DFT results

Q: What does Boltzmann equation in r²SCAN give for RbCa(CO3)F [P-62m]?
A: The mean phonon Γ/ω at 300 K (r2SCAN BTE) is 40.89 %.

Task: estimate the DFT (r2SCAN) result for ZnBe3Te4 [P-43m].
Answer: mass density 5.19 g/cm^3, energy relative to competing phases 17 meV per atom and E$_{coh}$ per atom 3.22 eV per atom

Task: estimate the hybrid DFT (HSE06) result for CuPt-ordered GaAlAs2 [R3m] (temperature: 100).
Answer: HSE06 lattice thermal conductivity κ$_{lat}$ in the c direction at 100 K from the phonon Boltzmann equation 178.80 W m⁻¹ K⁻¹

Task: estimate the hybrid DFT (HSE06) result for ScTa(PO$_{4}$)$_{2}$(SO$_{4}$) [Cc, monoclinic].
Answer: calculated smallest valence-to-conduction band separation at the same k-point 4.93 eV and calculated E$_{g}$ (with SOC) 4.88 eV

Task: estimate the DFT (r2SCAN) result for NaCaTa$_{2}$O$_{6}$ [R32, rhombohedral].
Answer: spin polarization of the current (negative for minority spin) 0.00 %, minimum plasma frequency over all directions 3.72 eV, maximum plasma frequency over all directions 3.88 eV, ρ × λ 19.8 10⁻¹⁶ Ω m², ρ$_{0λ}$ along the optimal transport axis 18.7 10⁻¹⁶ Ω m² and resistivity–mean free path product along the least favorable axis 20.4 10⁻¹⁶ Ω m²

Task: estimate the DFT (r2SCAN) result for Ag$_{2}$PSe$_{4}$ [I$\bar{4}$2m, tetragonal].
Answer: mass density 4.92 g/cm^3, energy relative to competing phases 59 meV per atom, E$_{coh}$ per atom 2.84 eV per atom and DOS at E$_{F}$ 0.60 per eV per atom

Q: What does DFT (r2SCAN) give for ThCr2Si2-type YIr$_{2}$Si$_{2}$?
A: The shear modulus of elasticity is 115 GPa and the elastic modulus is 287 GPa.

Task: estimate the vdW-DF-cx result for Ta$_{3}$Se$_{2}$ [I4/mmm, tetragonal].
Answer: formation energy -0.52 eV per atom

Task: estimate the DFT (r2SCAN) result for Ti$_{8}$N$_{2}$H [C2/m, monoclinic].
Answer: spread of SC gap Δ(k) over the FS, r2SCAN 65 %, ξ$_{0}$ (clean limit, r2SCAN) 159 nm, defect-free London length λ$_{L}$ with the r2SCAN functional 96 nm, twice the first moment of the Eliashberg function α²F(ω) in r2SCAN 382 meV², logarithmic average phonon frequency ω$_{log}$ in r2SCAN 20.1 meV and depairing current density J$_{d}$ of the defect-free crystal 6.9 MA/cm²

Q: What does DFT (r2SCAN) give for MgFeTi4O10 [Amm2] (temperature: 300) (remark: without scattering by spins)?
A: The maximum directional lattice thermal conductivity at 300 K from the Boltzmann transport equation with r2SCAN is 7.63 W m⁻¹ K⁻¹, the directionally averaged lattice thermal conductivity κ$_{l}$ at 300 K for a monoisotopic composition (Peierls–Boltzmann equation, r2SCAN) is 6.83 W m⁻¹ K⁻¹, the κ$_{L}$ along a at 300 K (BTE, r2SCAN) is 6.06 W m⁻¹ K⁻¹, the lattice thermal cond. κ$_{latt}$ ∥ b (T = 300 K, r2SCAN, Boltzmann eq.) is 7.63 W m⁻¹ K⁻¹ and the lattice thermal conductivity along the c axis at 300 K (BTE, r2SCAN) is 6.74 W m⁻¹ K⁻¹.

Task: estimate the DFT (r2SCAN) result for the (001) face of NaAlTi$_{3}$O$_{8}$ [Cm, monoclinic].
Answer: surface energy per unit area 0.80 J/m2

Q: What does DFT (r2SCAN) give for Sr$_{5}$Bi$_{3}$O$_{12}$ [P$\bar{1}$, triclinic]?
A: The mass density is 6.75 g/cm^3, the energy relative to competing phases is 8 meV per atom, the E$_{coh}$ per atom is 4.64 eV per atom and the DOS at E$_{F}$ is 0.14 per eV per atom.

Q: What does r²SCAN+rVV10 give for Au2(SeO3)2(SeO4) [Cmc21]?
A: The shear modulus of elasticity is 21 GPa and the elastic modulus is 53 GPa.

Task: estimate the r²SCAN+rVV10 result for AgMgGaSe3 [C222].
Answer: formation energy -0.80 eV per atom

Q: What does r²SCAN, from the Fermi surface give for TaCo3Ga2 [P-3m1]?
A: The average plasma frequency is 2.11 eV.

Task: estimate the hybrid DFT (HSE06) result for Zn$_{3}$BeO$_{4}$ [I$\bar{4}$2m, tetragonal].
Answer: cell volume per atom 10.4 Å3/atom

Task: estimate the DFT (r2SCAN) result for Cs$_{2}$Zn$_{3}$S$_{4}$ [Ibam, orthorhombic].
Answer: r2SCAN high-frequency relative permittivity 4.34

Task: estimate the DFT (r2SCAN) result for BaZnGeSe$_{4}$ [Ama2, orthorhombic].
Answer: cell volume per atom 29.4 Å3/atom

Q: What does revTPSS give for Mn3Al2B2 [Cmmm]?
A: The magnetic moment is 0.15 Bohr magnetons per atom.

Task: estimate the r²SCAN, for the best-conducting or the mean polarisation result for Sc$_{3}$NiC$_{4}$ [Immm, orthorhombic] (remark: above a zero of ε1 at 1.45 eV that is too damped to count).
Answer: lowest plasmon energy for the most conductive or the average polarisation 13.12 eV

Task: estimate the DFT (r2SCAN) result for Ba$_{2}$VN$_{3}$ [Cmce, orthorhombic].
Answer: maximum directional lattice thermal conductivity at 300 K from the Boltzmann transport equation with r2SCAN 2.94 W m⁻¹ K⁻¹

Task: estimate the r²SCAN+D4 result for IrBi3 [Pnma].
Answer: cell volume per atom 27.5 Å3/atom

Q: What does DFT (r2SCAN) give for the (0001) surface of Hf3InC2 [P63/mmc]?
A: The surface energy per unit area is 1.86 J/m2.

Q: What does DFT (r2SCAN) give for Y3Rh3Ga8 [Immm]?
A: The cell volume per atom is 17.8 Å3/atom.